Computed values

With harmonic transition-state theory on rev-vdW-DF2, we obtain for *RuCl4 + *Si → *RuCl3 + *SiCl on Ru(0001) (remark: this method missed its lab check on barriers; close to its periodic image, so may depend on the cell's size) a log10 of the forward rate constant in s⁻¹ (200 °C, per site at unit coverages) of 4.0, a log10 of the forward rate constant in s⁻¹ (300 °C, per site at unit coverages) of 5.7, a log10 of the forward rate constant in s⁻¹ (400 °C, per site at unit coverages) of 6.9 and a log10 of the backward rate constant in s⁻¹ (300 °C, per site at unit coverages) of 6.5.
With harmonic transition-state theory on r²SCAN+rVV10//rev-vdW-DF2, we obtain for the reaction Mo(CO)6* + O* → Mo(CO)5* + CO2* on Mo(110) (remark: the same calculation in rev-vdW-DF2 missed its lab check on barriers; a lower path, on which other bonds change too, may exist) a log10 of the forward rate constant in s⁻¹ (200 °C, per site at unit coverages) of -6.4, a log10 of the forward rate constant in s⁻¹ (300 °C, per site at unit coverages) of -2.9, a log10 of the forward rate constant in s⁻¹ (400 °C, per site at unit coverages) of -0.4 and a log10 of the backward rate constant in s⁻¹ (300 °C, per site at unit coverages) of -0.4.